Computed values

At the OFR2 level, aluminum-site molybdenum (MoAl) in Pt<sub>3</sub>Al (No. 221) (site fraction 1/8) shows a density of states within about 0.4 eV of the Fermi level of 0.551 states/eV per atom.
At the DFT-PBEsol level, the neutral phosphorus self-interstitial (P<sub>i</sub>) in In<sub>2</sub>Al<sub>2</sub>N<sub>3</sub>P (No. 6) (periodic cell with 32 atoms) shows a density of states within about 0.4 eV of the Fermi level of 0.107 states/eV per atom.
According to DFT-PBEsol, a neutral N interstitial in MnFe8Pt2Pd (Pm) (24-atom cell) (remark: not the ground state) has a density of states within about 0.4 eV of the Fermi level of 1.159 states/eV per atom, a spin polarisation near the Fermi level of -18.34 %, a net spin moment of the cell of 46.1 μB and a largest spin moment on one atom of 2.659 μB.
According to r²SCAN+SOC, La5Ge2Te (Fmmm) has a density of states within about 0.4 eV of the Fermi level of 1.071 states/eV per atom.
At the WC level, a neutral yttrium vacancy (VY) in Mg<sub>3</sub>Y<sub>3</sub>CuZnGa (No. 143) (periodic cell with 27 atoms) shows a density of states within about 0.4 eV of the Fermi level of 0.798 states/eV per atom.
According to DFT-PBEsol, neutral antisite carbon on the sulfur sublattice (CS) in Y<sub>2</sub>CS (No. 166) (periodic cell with 28 atoms) has a density of states within about 0.4 eV of the Fermi level of 0.482 states/eV per atom.
According to DFT-r2SCAN, V4CrCo (P4/mmm) has a density of states within about 0.4 eV of the Fermi level of 0.996 states/eV per atom.
According to DFT-HSE06, La<sub>2</sub>ScPd<sub>4</sub>Sb<sub>3</sub> (No. 21) has a density of states within about 0.4 eV of the Fermi level of 0.376 states/eV per atom.
According to DFT-r2SCAN, a neutral Rh vacancy in CaMnRhP2 (I-4m2) (25-atom cell) has a density of states within about 0.4 eV of the Fermi level of 0.547 states/eV per atom.
At the DFT-r2SCAN level, Ti<sub>3</sub>Ni<sub>2</sub>Al (No. 123) shows a density of states within about 0.4 eV of the Fermi level of 1.009 states/eV per atom.
At the DFT-HSE06 level, Ta<sub>5</sub>Au (No. 65) shows a density of states within about 0.4 eV of the Fermi level of 0.691 states/eV per atom.
At the r²SCAN+rVV10 level, CdI2-type PdTe<sub>2</sub> shows a density of states within about 0.4 eV of the Fermi level of 0.438 states/eV per atom.